formula; space group; method; result
Sr2PtZn3Al4; P-4m2; r2SCAN meta-GGA; "interband ε2 (0.5 eV) 85; interband ε2 (0.75 eV) 40; interband ε2 (1 eV) 24; interband ε2 (1.25 eV) 16; interband ε2 (1.5 eV) 18; interband ε2 (2 eV) 16"
Y(SeO3)F; P21/m; r2SCAN meta-GGA; "mean Bader charge (Y) 2.36 e; mean Bader charge (Se) 2.11 e; mean Bader charge (O) -1.22 e; mean Bader charge (F) -0.82 e"
CaZr2Ni9; R-3m; r2SCAN meta-GGA; "quadrupole coupling size (Zr) 12.6 MHz; highest NQR line (Zr) 3.77 MHz"
Ba3CaPt8; R3m; r2SCAN meta-GGA; "mean Bader charge (Ba) 1.23 e; mean Bader charge (Ca) 1.44 e; mean Bader charge (Pt) -0.64 e"
SrAu2Al2; I4/mmm; r2SCAN meta-GGA; "field gradient Vzz (Sr) 3.87 ×10²¹ V/m²; field gradient's asymmetry (Sr) 0.00; quadrupole coupling size (Sr) 28.6 MHz; highest NQR line (Sr) 4.76 MHz; field gradient Vzz (Al) -0.58 ×10²¹ V/m²; field gradient's asymmetry (Al) 0.00"
Nb2B; I4/mcm; r2SCAN meta-GGA; "interband ε2 (3 eV) 19; interband ε2 (5 eV) 12"
P4O6S4; I-4c2; r2SCAN+rVV10; "electron density of states mass 1.5 m_e; effective density of conduction states at 300 K 4.6e+19 per cm³; distance to the next conduction band 0.00 eV; hole mass 2.3 m_e; hole density of states mass 3.3 m_e; effective density of valence states at 300 K 1.5e+20 per cm³"
Li2CeUF8; I-4; r2SCAN+U shifted to the HSE06 gap; "refractive index at 589 nm (across c) 1.58; refractive index at 589 nm (along c) 1.66"
YAg6Ge2; P4/mmm; r2SCAN meta-GGA; "absorption of a small sphere in water (400 to 700 nm) 25 μm²/μm³; absorption of a small sphere in water (700 to 1350 nm) 4.5 μm²/μm³"
V3Co2Ga2; R-3m; r2SCAN meta-GGA; "quadrupole coupling size (Ga) 14.0 MHz; highest NQR line (Ga) 7.00 MHz"
ZnInGaTe4; I-4; r2SCAN with spin–orbit coupling; "valence split off energy 0.83 eV; valence spin splitting 0.00 meV; valence spin splitting coefficient α 0.12 eV Å; conduction spin splitting 0.00 meV; conduction spin splitting coefficient α 0.11 eV Å"
FrReO4; I41/a; r2SCAN with spin–orbit coupling; "valence spin splitting 0.00 meV; valence spin splitting coefficient α 0.00 eV Å; conduction spin splitting 0.00 meV; conduction spin splitting coefficient α 0.00 eV Å"